compound, space group, functional, energy of formation [eV per atom]
monoclinic Rb2BiNpTe4 (rubidium bismuth neptunium telluride), P2/m, r²SCAN+rVV10, -1.07